Calculated properties

Q: What does CCSD(T)//PBE0-D3(BJ) give for the gas-phase reaction PH2(nPr) → PH3 + propene (remark: not checked against measurements)?
A: The single-step enthalpy barrier at 298 K is 288.0 kJ mol⁻¹.

Q: What does RPBE at r2SCAN's lattice give for a pair made of an interstitial hydrogen atom and beryllium replacing silicon in 4H-carborundum (P63mc, No. 186) (4H polytype, charge -1, nearly C3v symmetry)?
A: The d(H–C) at the defect is 1.082 Å and the d(Be–H) at the defect is 1.559 Å.

Q: What does r2SCAN meta-GGA give for polar orthorhombic (Pca21) HfO2 with Sc on 12.5% of the cation sites and Ta on 12.5% of the cation sites (fully relaxed (zero stress), one Hf24Sc4Ta4O64 SQS realization, single ferroelectric domain, Voigt axes 1 ∥ long lattice vector and 3 ∥ P counted from fluorite) (remark: not checked against measurements)?
A: The elastic constant C44 is 93 GPa, the elastic constant C55 is 88 GPa and the elastic constant C66 is 131 GPa.

Q: What does DFT-LDA give for polar orthorhombic HfO2 (space group 29) with cation-site Sr at 3.12% and compensating O vacancies on 1.56% of the O sublattice (film orientation (001), +3% biaxial strain, Hf31SrO63 simulation cell, one quasi-random structure) (remark: not checked against measurements)?
A: The unit-cell dimension a is 5.349 Å, the unit-cell parameter b is 5.132 Å and the c lattice parameter is 4.929 Å.

Task: estimate the r2SCAN+rVV10 on r2SCAN geometries result for interstitial Mg in low-density vitreous SiO2 (total charge +1, E_F halfway between the band edges, sample mean over cells with the metal at each cell's lowest-energy site) (remark: not checked against measurements; the glass is a bond-switching model).
Answer: E_sol vs. bulk Mg 0.61 eV and E_sol vs. isolated Mg atom -1.20 eV

Task: estimate the r2SCAN-D4//ωB97X-D3(BJ) result for the gas-phase dissociative ionization e⁻ + PHCl2 → PCl2⁺ + H + 2 e⁻ (remark: not checked against measurements).
Answer: thermodynamic threshold energy at 0 K 11.58 eV

Task: estimate the PBE0-D3(BJ) result for the gas-phase reaction Ru(EtCp)2 + H2O → Ru(EtCp)(OH) + EtCpH (remark: not checked against measurements).
Answer: ΔH_rxn at 298 K 269.7 kJ mol⁻¹ and reaction entropy at 298 K and 1 bar 68 J/(mol K)

Q: What does r2SCAN+rVV10//PBE0-D3(BJ) give for the gas-phase reaction C2H6 → 2 CH3?
A: The Δ_rH(298 K) is 344.9 kJ mol⁻¹.

Q: What does transition-state theory on PBE0-D3(BJ) give for the gas-phase reaction GeCl3(NHMe) → GeHCl3 + HN=CH2 (remark: not checked against measurements)?
A: The log10 of the high-pressure-limit rate constant in s⁻¹ at 200 °C is -21.8, the log10 of the high-pressure-limit rate constant in s⁻¹ at 300 °C is -15.8 and the log10 of the high-pressure-limit rate constant in s⁻¹ at 400 °C is -11.5.

Q: What does DD-PBE0 on r2SCAN geometries give for In_i in a-SiOCN:H (11% H) (averaged over cells with only the lowest-energy site of each counted) (remark: not checked against measurements; the glass is a bond-switching model)?
A: The (+/0) thermodynamic transition level above the valence band edge is 4.74 eV.

Q: What does scalar-relativistic r2SCAN give for an isolated pair of neutral Co and Cs atoms (lowest electronic state found, spin-unrestricted)?
A: The ⟨S²⟩ at 1.3 Å is 0.00, the ⟨S²⟩ at 1.4 Å is 0.00, the ⟨S²⟩ at 1.5 Å is 0.00, the ⟨S²⟩ at 1.6 Å is 0.00, the ⟨S²⟩ at 1.8 Å is 2.02 and the ⟨S²⟩ at 2 Å is 2.05.

Q: What does PBE0-D3(BJ)/SMD//B3LYP-D4 give for aqueous Si-O scission with H2O2 as the etching species (no O-O cleavage, Si(OH)2F-OSiH3 cluster for SiO2) (explicit solvation by 3 further H2O, 1 mol dm⁻³ etchant, by an associative mechanism) (remark: this method missed its lab check; in ωB97M-V/SMD it lies below a neighboring minimum, so is no barrier from that side)?
A: The activation free energy ΔG‡ from the isolated reactants to TS1 at 25 °C (H transfer with formation of the Si-O bond) is 46.9 kJ mol⁻¹.

Task: estimate the RPBE//rev-vdW-DF2 result for *CH2CN + *O → *CHCN + *OH on Co(0001) (remark: not checked against measurements).
Answer: reaction energy with each species adsorbed separately 0.55 eV

Q: What does r2SCAN ΔSCF on r2SCAN+rVV10 geometries give for a C atom (bonded to 3 H and Si; one of 3 alike) of intact adsorbed SiMe3(OEt) on amorphous HfO2 with a surface OH density of 6.7 nm⁻² (surface coverage 0.84 nm⁻²) (remark: not checked against measurements; one small patch, and a learned potential made the glass)?
A: The core-level C 1s binding-energy shift (relative to C bonded to 3 H and Si in gaseous SiMe3(OEt)) is -0.98 eV, the initial-state part of the C 1s shift (relative to C bonded to 3 H and Si in gaseous SiMe3(OEt)) is 0.20 eV and the final-state (screening) part of the C 1s shift (relative to C bonded to 3 H and Si in gaseous SiMe3(OEt)) is -1.18 eV.

Q: What does r2SCAN meta-GGA give for V_O in amorphous In-Ga-O (In:Ga = 1:5 at. ratio) (180-atom cell, configuration 2) (remark: a learned potential made the glass; not checked against measurements; the RPA puts such levels lower in energy)?
A: The +2/0 transition level depth below the conduction band edge, from the global-minimum site of each charge state is -0.20 eV.

Task: estimate the r2SCAN+rVV10//rev-vdW-DF2 result for the reaction Al(EtCp)Cl* → AlCl* + (EtCp)* on Al-terminated RuAl(100) (remark: the same calculation in rev-vdW-DF2 missed its lab check; no saddle, and the path may rise further).
Answer: barrier along the proposed path, relative to the adsorbed reactant 0.66 eV

Task: estimate the r2SCAN+rVV10 result for the reaction O-H* + AlMe2Cl → O-AlMeCl* + CH4 (first ligand exchange) on amorphous Ta2O5 with a surface OH concentration of 4.7 per nm² (surface cell area 1.27 nm²) (remark: not checked against measurements; one patch of a glass that a learned potential made; other bonds change too).
Answer: reactant adsorption energy (negative if bound) -2.28 eV

Task: estimate the PBEsol ΔSCF on r2SCAN+rVV10 geometries result for an Al atom (bonded to O and 2 C, and to Co of the surface) of intact adsorbed AlMe2(OiPr) on (111)-oriented CoSi2 with a bare surface ending in the atomic planes Si, Co, Si (surface coverage 0.91 nm⁻²) (remark: not checked against measurements; at best metastable, as a reacted form is lower).
Answer: core-level Al 2p3/2 binding-energy shift (relative to Al bonded to O and 2 C in gaseous AlMe2(OiPr), after adding the adsorbate-free surface's work function) -1.68 eV

Task: estimate the RPBE//rev-vdW-DF2 result for scission of CH3CH2CH3* into CH3CHCH3* and H* on γ-TiAl(110) terminated by Al (remark: the reactant is unbound in this method, so this means little).
Answer: forward barrier E_a,fwd, referenced to the adsorbed reactant 1.84 eV

Q: What does HSE06 ΔSCF on r2SCAN+rVV10 geometries give for a surface O atom (bonded to H and Zr; accepting an H bond from O; 0.8 Å above the adsorbate-free surface's top heavy atom) beside intact adsorbed iPrOH on hydroxylated (-111) face of monoclinic-phase ZrO2 bearing 4.5 bridging OH groups per square nanometer (surface coverage 0.75 nm⁻²) (remark: its lab check passed, but had no case like this; a bond of the surface opens)?
A: The binding energy E_b of the oxygen 1s level with respect to the vacuum level of the surface without adsorbates (calibrated to one measured line) is 535.77 eV and the O 1s relative binding energy (substrate line set to zero) is 1.14 eV.

Task: estimate the r2SCAN+rVV10 result for an otherwise bare In2O3(111) slab in the bixbyite structure carrying 6.8 adsorbed HF per nm² (surface unit cell of 1.78 nm²) (remark: a rebuilt layer, which a real surface needn't reach; from a provisional projection).
Answer: baseline mean ICOHP per surviving O–In back bond, prior to modification, surface O that goes on to bond 2 added H -4.45 eV and post-modification mean ICOHP of surviving back bonds to In at surface O bonded to 2 added H -3.38 eV

Q: What does r2SCAN ΔSCF on r2SCAN+rVV10 geometries give for an F atom (bonded to Ti; accepting an H bond from N; one of 2 alike) of intact adsorbed TiF4 on NH2/NH-terminated β-Si3N4(0001) with 6.0 NH2 nm⁻² and 6.0 NH nm⁻² (surface coverage 0.67 nm⁻²) (remark: not checked against measurements)?
A: The F 1s binding energy minus that of F bonded to Ti in gaseous TiF4 is -3.59 eV, the F 1s CLS in the initial-state approximation, relative to F bonded to Ti in isolated TiF4 molecules is -2.16 eV and the F 1s core-level shift minus its initial-state part, relative to F bonded to Ti in gas-phase TiF4 is -1.43 eV.

Task: estimate the r2SCAN+rVV10//rev-vdW-DF2 result for the dissociation of adsorbed N(CH3)3 into adsorbed CH3N(CH2)CH3 and H on Ni(111) (remark: not checked against measurements).
Answer: reaction energy with each species adsorbed separately -0.05 eV

Q: What does r2SCAN meta-GGA give for Cl on O's site in amorphous InGaZnO4 of low density (5.53 g/cm³) (at an O site originally bonded to Ga at 1.85 Å, Zn at 1.93 Å, In at 2.14 Å, Fermi level at the conduction band minimum, against ½Cl2 and ½O2) (remark: a learned potential made the glass; not checked against measurements; one site in one model; the ion has left its site, so it's more like an interstitial near a neutral vacancy; includes a lasting rearrangement of the glass)?
A: The E_f (q = -1) is 1.62 eV.